PBEsol at r2SCAN's lattice predicts that a nitrogen interstitial paired with a nitrogen interstitial in diamond cubic Si (No. 227) (charge 0, C2h symmetry, local vibrational mode: the 3rd highest of 8, shared by the defect's N and N) has a harmonic mode frequency ω (64-site supercell, Brillouin zone sampled at one point) of 754 cm⁻¹.

DFT (PBEsol) predicts that the band of the bend of OH bonded to Si (mixed with the motion of the slab's own bonds; Si-O stretch of OH bonded to Si; 2 modes per cell) at the reacting site before the step O-H* + SiH2I2 → O-SiH2I* + HI on α-cristobalite SiO2(101) surface with 4.9 single silanol groups per nm² (in-plane cell area of 1.6 nm²) (remark: such values missed their lab check in r2SCAN+rVV10) has a harmonic vibrational frequency (intensity-weighted average) of 991 cm⁻¹.